Simulation summary

At the r²SCAN+SOC level, CuInTiS4 in Imma (remark: The undoped crystal's own electrons and holes change the coefficient by 10 μV/K or more up to 10¹⁹ per cm³ at 300 K, up to 10²⁰ at 600 K and up to 10²¹ at 900 K, and the second set's often at heavier doping and lower temperature too. Those values hang on the gap, and on giving electrons and holes the same relaxation time. r2SCAN can close a real gap. HSE06 gives these bands a gap of 0.58 eV) shows an undoped thermopower at 300 K with ∇T along a of 45 uV/K, an undoped thermopower at 600 K with ∇T along a of 7 uV/K, an undoped thermopower at 900 K with ∇T along a of -9 uV/K, an undoped b-axis Seebeck coefficient at 300 K of -123 uV/K, an undoped b-axis Seebeck coefficient at 600 K of -42 uV/K and an undoped b-axis Seebeck coefficient at 900 K of 7 uV/K. At the r²SCAN+SOC level, Ca₃Sr₂P₄ in P2₁/c (remark: The undoped crystal's own electrons and holes change the coefficient by 10 μV/K or more up to 10¹⁹ per cm³ at 900 K, and the second set's often at heavier doping and lower temperature too. Those values hang on the gap, and on giving electrons and holes the same relaxation time. r2SCAN usually makes a gap too narrow. HSE06 gives these bands a gap of 1.53 eV) shows a Seebeck coefficient along the maximum-conductivity direction at zero doping and T = 600 K of 118 uV/K, a Seebeck coefficient along the maximum-conductivity direction at zero doping and T = 900 K of -4 uV/K, a Seebeck coeff. (intrinsic, 2nd most conductive direction, 600 K) of -847 uV/K, a Seebeck coeff. (intrinsic, 2nd most conductive direction, 900 K) of -622 uV/K, a Seebeck coefficient S of the undoped material at 600 K along the principal axis of lowest conductivity of 370 uV/K and a Seebeck coefficient S of the undoped material at 900 K along the principal axis of lowest conductivity of 268 uV/K. According to r²SCAN+SOC, ZnCd₂Hg₂Te₅ in I-4m2 (remark: The undoped crystal's own electrons and holes change the coefficient by 10 μV/K or more up to 10¹⁹ per cm³ at 600 K and up to 10¹⁹ at 900 K, and the second set's often at heavier doping and lower temperature too. Those values, of which some even have their sign reversed, hang on the gap, and on giving electrons and holes the same relaxation time. r2SCAN usually makes a gap too narrow. HSE06 gives these bands a gap of 0.60 eV) has an undoped thermopower at 300 K with ∇T along a of -356 uV/K, an undoped thermopower at 600 K with ∇T along a of -182 uV/K, an undoped thermopower at 900 K with ∇T along a of -125 uV/K, a thermoelectric power of the undoped crystal parallel to the c axis at 300 K of -372 uV/K, a thermoelectric power of the undoped crystal parallel to the c axis at 600 K of -212 uV/K and a thermoelectric power of the undoped crystal parallel to the c axis at 900 K of -171 uV/K. According to HSE06+SOC, Ag₂BaGeTe₃S in P1 has a Seebeck coefficient along the maximum-conductivity direction at zero doping and T = 300 K of 62 uV/K, a Seebeck coefficient along the maximum-conductivity direction at zero doping and T = 600 K of 35 uV/K, a Seebeck coefficient along the maximum-conductivity direction at zero doping and T = 900 K of 18 uV/K, a Seebeck coeff. (intrinsic, 2nd most conductive direction, 300 K) of -120 uV/K, a Seebeck coeff. (intrinsic, 2nd most conductive direction, 600 K) of -62 uV/K and a Seebeck coeff. (intrinsic, 2nd most conductive direction, 900 K) of -50 uV/K. According to r²SCAN+SOC, PdK₂Se₂ in Immm (remark: The undoped crystal's own electrons and holes change the coefficient by 10 μV/K or more up to 10¹⁹ per cm³ at 900 K, and the second set's often at heavier doping and lower temperature too. Those values, of which some even have their sign reversed, hang on the gap, and on giving electrons and holes the same relaxation time. r2SCAN usually makes a gap too narrow. HSE06 gives these bands a gap of 1.62 eV) has an undoped thermopower at 600 K with ∇T along a of -393 uV/K, an undoped thermopower at 900 K with ∇T along a of -266 uV/K, an undoped b-axis Seebeck coefficient at 600 K of -766 uV/K, an undoped b-axis Seebeck coefficient at 900 K of -541 uV/K, a thermoelectric power of the undoped crystal parallel to the c axis at 600 K of 463 uV/K and a thermoelectric power of the undoped crystal parallel to the c axis at 900 K of 424 uV/K. At the HSE06+SOC level, SnSe₂ in R-3m shows a 600 K thermoelectric power (TEP) without doping of -336 uV/K and a 900 K thermoelectric power (TEP) without doping of -244 uV/K. According to r²SCAN+SOC, CaAg2S2 in P-3m1 has an undoped thermopower at 900 K with ∇T along a of -448 uV/K and a thermoelectric power of the undoped crystal parallel to the c axis at 900 K of -438 uV/K. According to HSE06+SOC, Ba3Ta2S8 in P2/m has a 900 K thermoelectric power (TEP) without doping of -336 uV/K. According to r²SCAN+SOC, BiCa₂Ba₂SbS in I4mm (remark: The undoped crystal's own electrons and holes change the coefficient by 10 μV/K or more up to 10¹⁸ per cm³ at 600 K and up to 10¹⁹ at 900 K, and the second set's often at heavier doping and lower temperature too. Those values hang on the gap, and on giving electrons and holes the same relaxation time. r2SCAN usually makes a gap too narrow. HSE06 gives these bands a gap of 0.56 eV) has an undoped thermopower at 300 K with ∇T along a of 23 uV/K, an undoped thermopower at 600 K with ∇T along a of -24 uV/K, an undoped thermopower at 900 K with ∇T along a of -39 uV/K, a thermoelectric power of the undoped crystal parallel to the c axis at 300 K of -597 uV/K, a thermoelectric power of the undoped crystal parallel to the c axis at 600 K of -128 uV/K and a thermoelectric power of the undoped crystal parallel to the c axis at 900 K of 51 uV/K. At the r²SCAN+SOC level, Bi₂Ni₄Zr₃Sb₂ in I-42m (remark: The undoped crystal's own electrons and holes change the coefficient by 10 μV/K or more up to 10¹⁸ per cm³ at 600 K and up to 10¹⁹ at 900 K, and the second set's often at heavier doping and lower temperature too. Those values, of which some even have their sign reversed, hang on the gap, and on giving electrons and holes the same relaxation time. HSE06 gives these bands a gap of 0.59 eV) shows an undoped thermopower at 300 K with ∇T along a of 408 uV/K, an undoped thermopower at 600 K with ∇T along a of 189 uV/K, an undoped thermopower at 900 K with ∇T along a of 51 uV/K, a thermoelectric power of the undoped crystal parallel to the c axis at 300 K of -1095 uV/K, a thermoelectric power of the undoped crystal parallel to the c axis at 600 K of -646 uV/K and a thermoelectric power of the undoped crystal parallel to the c axis at 900 K of -446 uV/K. At the r²SCAN+SOC level, Ag₅PTe₂S₄ in Amm2 (remark: The undoped crystal's own electrons and holes change the coefficient by 10 μV/K or more up to 10²⁰ per cm³ at 300 K, up to 10²¹ at 600 K and up to 10²¹ at 900 K, and the second set's often at heavier doping and lower temperature too. Those values, of which some even have their sign reversed, hang on the overlap, and on giving electrons and holes the same relaxation time. r2SCAN can close a real gap. HSE06 gives these bands a gap of 0.16 eV) shows a thermoelectric power of the undoped crystal parallel to the c axis at 300 K of -145 uV/K, a thermoelectric power of the undoped crystal parallel to the c axis at 600 K of -104 uV/K and a thermoelectric power of the undoped crystal parallel to the c axis at 900 K of -71 uV/K. At the HSE06+SOC level, SnAgAsTe₃ in P2₁/m shows a 300 K thermoelectric power (TEP) without doping of -103 uV/K, a 600 K thermoelectric power (TEP) without doping of -116 uV/K and a 900 K thermoelectric power (TEP) without doping of -118 uV/K.